First-principles data

* Fe7Ni [Cmmm], +3.6% biaxial strain in the (001) plane: vdW-DF-C09 DOS near E_F (about ±0.2 eV) 1.003 states/eV per atom, spin polarization P close to the Fermi level 10.00 %, maximum atom-resolved spin moment 2.458 μB
* K2Cu [P6/mmm]: WC DOS near E_F (about ±0.2 eV) 0.382 states/eV per atom, mean carrier speed at the Fermi energy 6.493 10⁵ m/s